Simulation summary

With PBEsol ΔSCF on r²SCAN+rVV10 geometries, we obtain for a C atom (bonded to O and Mo; one of 5 alike) of intact adsorbed Mo(CO)6 on clean (-111)-oriented monoclinic HfO2 surface (at a coverage of 0.76/nm²) (remark: not checked against measurements) a core-level C 1s binding-energy shift (relative to C bonded to O and Mo in gaseous hexacarbonylmolybdenum) of -1.51 eV.
With PBEsol ΔSCF on r²SCAN+rVV10 geometries, we obtain for a C atom (bonded to 3 H and C; C-C 1.51 Å) of intact adsorbed acetone on clean W(110) (at a coverage of 0.88/nm²) (remark: not checked against measurements) a core-level C 1s binding-energy shift (relative to C bonded to 3 H and C in gaseous acetone, after adding the adsorbate-free surface's work function) of -1.74 eV.
With HSE06 ΔSCF on r²SCAN+rVV10 geometries, we obtain for a C atom (in a molecule with no bond to the surface; bonded to 2 H, N and C; one of 2 alike) of intact adsorbed SiMe3(NEt2) on α-cristobalite SiO2(101) with 4.9 single silanols per nm² (coverage 0.61 per nm²) (remark: not checked against measurements) a core-level C 1s binding-energy shift (relative to C bonded to 2 H, N and C in gaseous SiMe3(NEt2)) of -0.01 eV.
Calculations on a C atom (in CH3; bonded to 3 H, and to Si of the surface) of reacted HfCp2Me2 (split into C11H13ClHf (with Cl from the slab, with no bond to the surface) and CH3 (on Si)) on silicon (100) surface in the 2×1 reconstruction with one chlorine atom bonded to each dimer atom (at a coverage of 0.85/nm²) with HSE06 ΔSCF on r²SCAN+rVV10 geometries (remark: not checked against measurements; other products may be lower) yield a core-level C 1s binding-energy shift (relative to C bonded to 3 H and Hf in gaseous HfCp2Me2) of 0.66 eV.
Calculations on a C atom (bonded to 3 H and C; one of 2 alike) of intact adsorbed iPrOH on amorphous Al2O3 with 7.2 OH per nm² (coverage 0.90 per nm²) with HSE06 ΔSCF on r²SCAN+rVV10 geometries (remark: not checked against measurements; one small patch, and a learned potential made the glass; the surface is metastable, as it has a lower form) yield a core-level C 1s binding-energy shift (relative to C bonded to 3 H and C in gaseous iPrOH) of 0.17 eV.
With r²SCAN ΔSCF on r²SCAN+rVV10 geometries, we obtain for a C atom (in C9H15Pt; bonded to 2 H and C, and to 2 Ru of the surface) of the adsorbed product of the step Pt(MeCp)Me3 → C9H15Pt* + H* (Pt(MeCp)Me3 dissociates at a C-H bond of the ring's methyl) on Ru(0001), with a quarter layer of O in hcp hollows (2×2) (coverage 0.99 per nm²) (remark: not checked against measurements; the product may have lower forms) a core-level C 1s binding-energy shift (relative to C bonded to 3 H and C in gaseous Pt(MeCp)Me3, after adding the adsorbate-free surface's work function) of -1.68 eV, an initial-state part of the C 1s shift (relative to C bonded to 3 H and C in gaseous Pt(MeCp)Me3, after adding the adsorbate-free surface's work function) of 1.78 eV and a final-state (screening) part of the C 1s shift (relative to C bonded to 3 H and C in gaseous Pt(MeCp)Me3, after adding the adsorbate-free surface's work function) of -3.46 eV.
With RPBE ΔSCF on r²SCAN+rVV10 geometries, we obtain for a C atom (in C2H6N; bonded to 3 H and N; C-N 1.47 Å) of reacted Ta(NMe2)5 (split into C8H24N4Ta (on Mo and O) and C2H6N (on Mo)) on Mo(110) surface with a 1/2 ML (2×1) oxygen overlayer in threefold sites (at a coverage of 0.89/nm²) (remark: not checked against measurements; other products may be lower) a C 1s binding energy plus the adsorbate-free surface's work function, minus the 1s binding energy of C bonded to 3 H and N in gas-phase Ta(NMe2)5 of -0.36 eV.
With PBEsol ΔSCF on r²SCAN+rVV10 geometries, we obtain for a C atom (bonded to 3 H and Al; one of 2 alike) of intact adsorbed AlHMe2 on pristine RuAl(110) (at a coverage of 1.00/nm²) (remark: not checked against measurements; partly dissociated, with a bond stretched by over 18%; at best metastable, as a reacted form is lower) a core-level C 1s binding-energy shift (relative to C bonded to 3 H and Al in gaseous AlHMe2, after adding the adsorbate-free surface's work function) of -2.28 eV.
With PBEsol ΔSCF on r²SCAN+rVV10 geometries, we obtain for a C atom (bonded to 3 H and C; C-C 1.53 Å; one of 2 alike) of intact adsorbed AlEt3 on bare CoSi2(111), ending in a Si-Co-Si trilayer (coverage 0.91 per nm²) (remark: not checked against measurements; at best metastable, as a reacted form is lower) a core-level C 1s binding-energy shift (relative to C bonded to 3 H and C in gaseous AlEt3, after adding the adsorbate-free surface's work function) of -1.18 eV.
Calculations on a C atom (bonded to H and 2 C, and to Ir of the surface) of intact adsorbed acetylacetone (enol) on bare Ir(111) (coverage 0.98 per nm²) with r²SCAN ΔSCF on r²SCAN+rVV10 geometries (remark: not checked against measurements) yield a core-level C 1s binding-energy shift (relative to C bonded to H and 2 C in gaseous Hacac, after adding the adsorbate-free surface's work function) of -0.40 eV, an initial-state part of the C 1s shift (relative to C bonded to H and 2 C in gaseous Hacac, after adding the adsorbate-free surface's work function) of 2.50 eV and a final-state (screening) part of the C 1s shift (relative to C bonded to H and 2 C in gaseous Hacac, after adding the adsorbate-free surface's work function) of -2.90 eV.
Calculations on a C atom (in C2H5Al; bonded to 3 H and C) of the adsorbed product of the step N-H* + N-AlEt2* → (N)2AlEt* + C2H6 (earlier: AlEt3 monomer binds at N-H and loses Et as C2H6) on AlN(10-10), with one NH2 on each top Al and one H on each top N (coverage 1.08 per nm²) with r²SCAN ΔSCF on r²SCAN+rVV10 geometries (remark: not checked against measurements; the product may have lower forms) yield a C 1s XPS chemical shift vs. C bonded to 3 H and one C in gaseous triethylaluminium of -1.25 eV, an initial-state part of the C 1s shift (relative to C bonded to 3 H and C in gaseous AlEt3) of -0.18 eV and a final-state (screening) part of the C 1s shift (relative to C bonded to 3 H and C in gaseous AlEt3) of -1.07 eV.
Calculations on a C atom (bonded to H, 2 C and Pt) of intact adsorbed Pt(MeCp)Me3 on bare NiSi (010) substrate (Pnma axes, b < a, c) (at a coverage of 0.89/nm²) with RPBE ΔSCF on r²SCAN+rVV10 geometries (remark: not checked against measurements; the thin slab distorts; the surface is metastable, as it has a lower form; partly dissociated, with a bond stretched by over 18%; at best metastable, as a reacted form is lower) yield a core-level C 1s binding-energy shift (relative to C bonded to H, 2 C and Pt in gaseous Pt(MeCp)Me3, 1.41, 1.43 and 2.33 Å from its heavy neighbours, after adding the adsorbate-free surface's work function) of -1.37 eV.
Calculations on a C atom (in C4F5; bonded to 2 C and F; C-C 1.33 to 1.43 Å, C-F 1.37 Å) of reacted hexafluorobutadiene (split into C4F5 (on N) and F (on Si)) on amorphous Si3N4 with 4.3 NH2 and 4.3 NH per nm² (coverage 0.86 per nm²) with PBEsol ΔSCF on r²SCAN+rVV10 geometries (remark: not checked against measurements; one small patch, and a learned potential made the glass; the surface is metastable, as it has a lower form; other products may be lower; less sure, as electrons probably drifted into a level that the hole pulls down) yield a core-level C 1s binding-energy shift (relative to C bonded to 2 C and F in gaseous C4F6) of -2.70 eV.
With RPBE ΔSCF on r²SCAN+rVV10 geometries, we obtain for a C atom (in C2H6N; bonded to 3 H and N; one of 2 alike) of the adsorbed product of the step Hf(NMe2)4 → Hf(NMe2)3* + NMe2* on pristine TiN(100) (at a coverage of 0.86/nm²) (remark: not checked against measurements; the program warned about the relaxation's electronic state; the product may have lower forms; the hole is probably overscreened in this small cell) a BE(C 1s) + Φ(adsorbate-free surface) − BE(C 1s, C bonded to 3 H and N in Hf(NMe2)4 gas) of -2.18 eV.
With r²SCAN ΔSCF on r²SCAN+rVV10 geometries, we obtain for a C atom (in a molecule with no bond to the surface; bonded to 3 H and C; one of 2 alike) of intact adsorbed Ru(EtCp)2 on a-InGaZnO4 with OH coverage of 6.9 nm⁻² (at a coverage of 0.86/nm²) (remark: not checked against measurements; one small patch, and a learned potential made the glass; the surface is metastable, as it has a lower form) a core-level C 1s binding-energy shift (relative to C bonded to 3 H and C in gaseous Ru(EtCp)2) of -0.72 eV, an initial-state part of the C 1s shift (relative to C bonded to 3 H and C in gaseous Ru(EtCp)2) of 0.37 eV and a final-state (screening) part of the C 1s shift (relative to C bonded to 3 H and C in gaseous Ru(EtCp)2) of -1.09 eV.